Computed values

Nb4Li3 (space group P6/mmm) by vdW-DF-cx (remark: doubtful: it includes the strain energy of another functional's geometry) => heat of formation 0.48 eV per atom
NaP₃ (space group R-3m, No. 166) by r2SCAN+D3(BJ) (remark: doubtful: it includes the strain energy of another functional's geometry) => heat of formation 0.24 eV per atom